PBEsol+D3(BJ) gives the point defect Bi_Sn in ordered MgSn₀.₅Si₀.₅P₂ [I4̄, #82] (substituted fraction x = 1/8) (remark: doubtful: the moment doesn't fit the electron count, so bands are partly filled on this k-mesh) a calculated largest spacing between adjacent energy levels near the Fermi level of 0.720 eV and a calculated HOMO-LUMO energy gap ΔEHL of 0.000 eV.
HSE06 gives Si substituting for Ga (site 2 of 3) in InGa2As3 [P-4m2] (1 in 8) a calculated largest spacing between adjacent energy levels near the Fermi level of 0.681 eV and a calculated HOMO-LUMO energy gap ΔEHL of 0.000 eV.
DD-r2SCANH gives the neutral point defect V_Cd (site 2 of 2) in YCd₂BiO₆ [R3, #146] (30-atom supercell) (remark: doubtful) a calculated largest spacing between adjacent energy levels near the Fermi level of 2.029 eV.
MS0 gives the neutral point defect V_Mn in CaMg₂MnSe₄ [Fmmm, #69] (32-atom supercell) a calculated largest spacing between adjacent energy levels near the Fermi level of 1.189 eV and a calculated HOMO-LUMO energy gap ΔEHL of 0.000 eV.
HSE06+D3(BJ) predicts that Te₄O₉ [R3̄, #148] has a calculated largest spacing between adjacent energy levels near the Fermi level of 3.572 eV and a calculated HOMO-LUMO energy gap ΔEHL of 3.572 eV.
evGW0@r2SCAN predicts that brownmillerite-type Ca₂Al₂O₅ has a calculated largest spacing between adjacent energy levels near the Fermi level of 6.020 eV and a calculated HOMO-LUMO energy gap ΔEHL of 6.020 eV.
HSE12s predicts that the point defect F_O (4-fold site) in Mg₂V₂O₇ [C2/m, #12] (substituted fraction x = 1/21) has a calculated largest spacing between adjacent energy levels near the Fermi level of 3.311 eV, a calculated HOMO-LUMO energy gap ΔEHL of 3.311 eV, a total magnetization of the cell of 1 Bohr magnetons and a largest atomic spin magnetic moment of 0.972 Bohr magnetons.
Measurements on undoped ZnS (4H, P63mc) find a band gap of 3.85 eV. HSE06 gives the point defect Sn_Zn (site 1 of 2) in 4H-ZnS (6.25% Sn doping) a calculated largest spacing between adjacent energy levels near the Fermi level of 1.562 eV and a calculated HOMO-LUMO energy gap ΔEHL of 1.562 eV.
In experiments on Ni2GeO4 (Fd-3m), the ordered moment is 2.2 μB (cubic, for Ni, 4.2 K). HSE06 predicts that Ni₂GeO₄ [Fd3̄m, #227] has a calculated largest spacing between adjacent energy levels near the Fermi level of 3.721 eV, a calculated HOMO-LUMO energy gap ΔEHL of 3.721 eV and a largest atomic spin magnetic moment of 1.737 Bohr magnetons.
HSE06+D3(BJ) gives a neutral Te vacancy (site 2 of 8) in Bi4Sb2SeTe8 [P3m1] (45-atom cell) a calculated largest spacing between adjacent energy levels near the Fermi level of 0.738 eV and a calculated HOMO-LUMO energy gap ΔEHL of 0.738 eV.
M08-SO predicts that Al₇P₄As₃ [C2, #5] has a calculated largest spacing between adjacent energy levels near the Fermi level of 4.079 eV and a calculated HOMO-LUMO energy gap ΔEHL of 4.079 eV.
DD-PBE0 predicts that the point defect P_S in Cd₃SSe₂ [Cc, #9] (substituted fraction x = 1/6) (remark: doubtful: the run may have ended in a false, metastable or unconverged electronic or spin state) has a calculated largest spacing between adjacent energy levels near the Fermi level of 1.070 eV, a calculated HOMO-LUMO energy gap ΔEHL of 0.000 eV, a total magnetization of the cell of 0.500 Bohr magnetons and a largest atomic spin magnetic moment of 0.143 Bohr magnetons.
HSE06 predicts that Ag₂In₂GeO₆ [C2/m, #12] has a calculated largest spacing between adjacent energy levels near the Fermi level of 1.941 eV and a calculated HOMO-LUMO energy gap ΔEHL of 1.941 eV.
r²SCAN gives the point defect Rb_Tl (8-fold site) in Tl₃CoCl₅ [I4/mcm, #140] (substituted fraction x = 1/12) a calculated largest spacing between adjacent energy levels near the Fermi level of 1.948 eV and a calculated HOMO-LUMO energy gap ΔEHL of 1.948 eV.
HISS gives Pb₇Se₅Te₂ [C2/m, #12] a calculated largest spacing between adjacent energy levels near the Fermi level of 0.892 eV and a calculated HOMO-LUMO energy gap ΔEHL of 0.892 eV.
r²SCAN gives the point defect Al_Si in Hg₄SiSe₆ [Cc, #9] (substituted fraction x = 1/4) a calculated largest spacing between adjacent energy levels near the Fermi level of 0.235 eV.
PBEsol predicts that the point defect Mo_Ge in ZnGeO₃ [Pnma, #62] (substituted fraction x = 1/8) (remark: doubtful) has a calculated largest spacing between adjacent energy levels near the Fermi level of 2.036 eV.
mBEEF predicts that CaV₂O₅ [Pmmn, #59] has a calculated largest spacing between adjacent energy levels near the Fermi level of 2.019 eV and a calculated HOMO-LUMO energy gap ΔEHL of 1.039 eV.
AM05 gives MgPbSe₂ [C2/m, #12] a calculated largest spacing between adjacent energy levels near the Fermi level of 0.804 eV and a calculated HOMO-LUMO energy gap ΔEHL of 0.804 eV.
LDA predicts that the point defect Cd_Bi in Ca₂Bi₂Se₅ [P3̄m1, #164] (substituted fraction x = 1/8) has a calculated largest spacing between adjacent energy levels near the Fermi level of 0.992 eV and a calculated HOMO-LUMO energy gap ΔEHL of 0.000 eV.
mBJ predicts that the point defect Ta_Ti in half-Heusler TiRhSb (substituted fraction x = 1/8) has a calculated largest spacing between adjacent energy levels near the Fermi level of 0.930 eV and a calculated HOMO-LUMO energy gap ΔEHL of 0.000 eV.
HSE06 gives a neutral H interstitial in MoGaO4 [I41md] (36-atom cell) (remark: doubtful) a calculated largest spacing between adjacent energy levels near the Fermi level of 0.993 eV.
SCAN0 predicts that BaCu₂Sb₂Se₆ [P1̄, #2] has a calculated largest spacing between adjacent energy levels near the Fermi level of 1.978 eV and a calculated HOMO-LUMO energy gap ΔEHL of 1.978 eV.
r²SCAN gives La substituting for Ti in ilmenite NiTiO3 [R-3] (1 in 8) (remark: not the ground state) a calculated largest spacing between adjacent energy levels near the Fermi level of 1.818 eV and a calculated HOMO-LUMO energy gap ΔEHL of 0.000 eV.
HSE06 gives the neutral point defect V_S (site 2 of 7) in a sheet of ordered HfS₁.₇₅Se₀.₂₅ (36-atom supercell) a calculated largest spacing between adjacent energy levels near the Fermi level of 1.768 eV and a calculated HOMO-LUMO energy gap ΔEHL of 0.000 eV.
PBEsol predicts that the neutral point defect V_B in CoGaB₂O₆ [R3̄, #148] (40-atom supercell) (remark: doubtful) has a calculated largest spacing between adjacent energy levels near the Fermi level of 0.389 eV.
HLE17 predicts that Mg2Cd5Te7 [R3m] has a calculated largest spacing between adjacent energy levels near the Fermi level of 1.689 eV and a calculated HOMO-LUMO energy gap ΔEHL of 1.689 eV.
WC predicts that the point defect Te_Se (site 1 of 2) in a sheet of ordered GeS₀.₂₅Se₀.₇₅ (16.7% Te doping) has a calculated largest spacing between adjacent energy levels near the Fermi level of 0.870 eV and a calculated HOMO-LUMO energy gap ΔEHL of 0.870 eV.
HSE06 gives CaMg₆VO₈ [P4/mmm, #123] (remark: doubtful) a calculated largest spacing between adjacent energy levels near the Fermi level of 2.337 eV.
HSE06 predicts that the neutral point defect V_O (4-fold site) in CaCr₂HfO₆ [R3, #146] (40-atom supercell) has a calculated largest spacing between adjacent energy levels near the Fermi level of 2.865 eV, a calculated HOMO-LUMO energy gap ΔEHL of 2.865 eV, a total magnetization of the cell of 0.000 Bohr magnetons and a largest atomic spin magnetic moment of 2.929 Bohr magnetons.
AM05 predicts that the point defect Bi_Pb (site 2 of 3) in Pb₆STe₅ [P3̄m1, #164] (substituted fraction x = 1/24) has a calculated largest spacing between adjacent energy levels near the Fermi level of 0.642 eV and a calculated HOMO-LUMO energy gap ΔEHL of 0.000 eV.
As measured, GaP0.75As0.25 (alloy, F-43m) has a band gap of 2.12 eV (300 K, indirect, single-crystal epitaxial film, optical measurement). HSE06 predicts that Si substituting for P (site 5 of 6) in Ga4P3As [Pm] (1 in 12) has a calculated largest spacing between adjacent energy levels near the Fermi level of 1.784 eV and a calculated HOMO-LUMO energy gap ΔEHL of 0.000 eV.